Computed values

Crystal  Theory  Band offset VBM(BaGeO3) − VBM(Sb2Te3) [eV]  Band offset CBM(BaGeO3) − CBM(Sb2Te3) [eV]
P212121 BaGeO3 (001)/R-3m Sb2Te3 (0001) interface  r2SCAN+rVV10 with HSE06 band edges  -2.09  3.21